Calculated properties

crystal  symmetry  method  enthalpy of formation [eV/atom]
ZrCu2Cd  Fm-3m  MACE-MPA-0 (machine-learned potential)  -0.1